{"compound": "clean Ni(111) surface after uptake of 19.2 S atoms/nm²", "system": "cell area 0.62 nm²", "method": "rev-vdW-DF2//r²SCAN+rVV10", "remark": "a rebuilt layer, which a real surface needn't reach; its electronic state is in doubt; r2SCAN+rVV10 missed its lab check on level shifts", "electronic work function [eV]": 5.52, "work function shift with respect to the unmodified surface [eV]": 0.17}
{"compound": "OH⁺ + TaCl₃ + 2e⁻ fragmentation channel of gas-phase TaCl₃(OH) under electron impact", "method": "CCSD(T)//ωB97X-D3(BJ)", "remark": "not checked against measurements; a ground state's spin is unsure", "reaction threshold energy from thermochemistry at 0 K [eV]": 17.75}
{"compound": "a Si dangling bond (backed by two Si and one O) with added Cl near the interface of HfO2 on Si(001)", "system": "0.6 Å into the Si from interface 2, the lower (001) face of Si against HfO2", "method": "HISS", "remark": "one site in one model; the site was built around H, so may be tight; a lower structure may be missing; not checked against measurements", "passivation energy relative to Cl₂ molecules (negative if exothermic) with the Fermi level at Si midgap [eV]": -2.95, "reaction energy ΔE of defect + HCl → passivated defect + 1/2 H₂ (Fermi level at Si midgap, negative when exothermic) [eV]": -1.93}
{"compound": "m-ZrO₂", "system": "Hg-on-Zr substitution, total magnetic moment 1 μB for q = -3 and 0 μB for q = -4", "method": "DD-r²SCAN", "remark": "one charge is never the lowest (negative U); it has rearranged away from the named sites; the host also self-traps holes; such values missed their lab check", "emission FWHM at 0 K for hole capture in charge state -4 [eV]": 0.46}